First-principles data

HfZr2SnO8 in P-42m by vdW-DF -> E<sub>form</sub> -3.1 eV/atom
Ti3Ta2NbC6 in C2/m by PBE -> E<sub>form</sub> -0.8 eV/atom
Mo6CoIr in Pm-3 by PBE -> E<sub>form</sub> 0.0 eV/atom
NbTa<sub>2</sub>Ge<sub>6</sub> in C222, orthorhombic by PBEsol (remark: doubtful: it includes the strain energy of another functional's geometry) -> E<sub>form</sub> -0.4 eV/atom
Ge<sub>2</sub>N<sub>2</sub>O in Cmc2<sub>1</sub>, orthorhombic by PBEsol -> E<sub>form</sub> -0.6 eV/atom
Zr<sub>2</sub>SrBaO<sub>6</sub> in Fm-3m, cubic by LDA (remark: doubtful: it includes the strain energy of another functional's geometry) -> E<sub>form</sub> -3.7 eV/atom
L10 NiPt in P4/mmm by WC (remark: doubtful: it includes the strain energy of another functional's geometry) -> E<sub>form</sub> -0.1 eV/atom; vs experiment: Pt0.5Ni0.5 (alloy, Fm-3m): formation enthalpy -9.264 kJ/mol (298 K, solid solution, from solid Pt and Ni)
Rh<sub>6</sub>LuLaB<sub>4</sub> in P6/mmm, hexagonal by PBE -> E<sub>form</sub> -0.7 eV/atom
SnSb2Se2Te2 in R3m, sheet, 1 layer by r²SCAN+rVV10 (remark: doubtful: it includes the strain energy of another functional's geometry) -> E<sub>form</sub> -0.2 eV/atom
NaCl-type tin(II) selenide by LAK (remark: doubtful: it includes the strain energy of another functional's geometry) -> E<sub>form</sub> -0.3 eV/atom; vs experiment: SnSe (Pnma): formation enthalpy -88.7 kJ/mol, or -0.46 eV/atom (298.15 K)
GeSb<sub>2</sub>Se<sub>4</sub> in R3m, rhombohedral by LDA (remark: doubtful: it includes the strain energy of another functional's geometry) -> E<sub>form</sub> -0.2 eV/atom
AlGaY<sub>2</sub>N<sub>4</sub> in Cm, monoclinic by PBE (remark: doubtful: it includes the strain energy of another functional's geometry) -> E<sub>form</sub> -1.0 eV/atom
AlO$_3$Ti in R3c, #161 by MACE-MPA-0 (machine-learned potential) -> E<sub>form</sub> -3.0 eV/atom
Bi2BrI2Cl3, sheet by PBEsol -> E<sub>form</sub> -0.9 eV/atom
Pd<sub>2</sub>PbAs<sub>2</sub> in P4/nmm, tetragonal by PBEsol (remark: doubtful: it includes the strain energy of another functional's geometry) -> E<sub>form</sub> -0.3 eV/atom
GaRhTh in P-62m, hexagonal by LDA (remark: doubtful: it includes the strain energy of another functional's geometry) -> E<sub>form</sub> -0.9 eV/atom
Cs4Ba3Na5 in Amm2 by PBE (remark: doubtful: it includes the strain energy of another functional's geometry) -> E<sub>form</sub> 0.1 eV/atom
zinc-blende scandium mononitride by r²SCAN+rVV10 -> E<sub>form</sub> -1.9 eV/atom; vs experiment: ScN (Fm-3m): formation enthalpy -75 kcal/mol, or -1.63 eV/atom (298 K)
Ta<sub>2</sub>ScYO<sub>8</sub> in P2, monoclinic by MS2 (remark: doubtful: it includes the strain energy of another functional's geometry) -> E<sub>form</sub> -3.3 eV/atom
Nb<sub>2</sub>YLaO<sub>8</sub> in C2, monoclinic by PBE -> E<sub>form</sub> -3.2 eV/atom
InSc3O6 in R3 by r2SCAN (remark: doubtful: it includes the strain energy of another functional's geometry) -> E<sub>form</sub> -3.3 eV/atom
IrCo3Ru2 in P-3m1 by PET-OMat-S (machine-learned potential) -> E<sub>form</sub> 0.1 eV/atom
Bi2Te3-type diindium tritelluride, sheet, 1 monolayer by PBE (remark: doubtful: it includes the strain energy of another functional's geometry) -> E<sub>form</sub> -0.2 eV/atom
CuAu-type BiLi by rSCAN (remark: doubtful: it includes the strain energy of another functional's geometry) -> E<sub>form</sub> -0.4 eV/atom
PdPtSi<sub>2</sub> in P2<sub>1</sub>/m, monoclinic by PBE -> E<sub>form</sub> -0.6 eV/atom
TiHfCl<sub>8</sub> in P-1, triclinic by rev-vdW-DF2 -> E<sub>form</sub> -1.9 eV/atom
Zn<sub>4</sub>SO<sub>3</sub> in P-43m, cubic by MACE-MPA-0 (machine-learned potential) -> E<sub>form</sub> -1.3 eV/atom
quartz (silicon dioxide) in P3<sub>1</sub>21, trigonal by SevenNet-0+D3(BJ) (machine-learned potential) -> E<sub>form</sub> -2.9 eV/atom; vs experiment: formation enthalpy -910.7 kJ/mol (alpha quartz, single crystal, 298.15 K)
MoWSi<sub>4</sub> in P2<sub>1</sub>/m, monoclinic by PET-OMAD-S (machine-learned potential) -> E<sub>form</sub> -0.5 eV/atom
alpha-germanium(II) sulfide, sheet, 1 monolayer by optB86b-vdW (remark: doubtful: it includes the strain energy of another functional's geometry) -> E<sub>form</sub> -0.3 eV/atom
MgNSe<sub>3</sub> in R-3, rhombohedral, sheet, 1 monolayer by PET-OMat-S (machine-learned potential) (remark: doubtful: it includes the strain energy of another functional's geometry) -> E<sub>form</sub> 0.0 eV/atom
B-type scandium(III) oxide by r2SCAN (remark: doubtful: it includes the strain energy of another functional's geometry) -> E<sub>form</sub> -3.8 eV/atom; vs experiment: Sc2O3 (Ia-3): formation enthalpy -455.4 kcal/mol (298 K)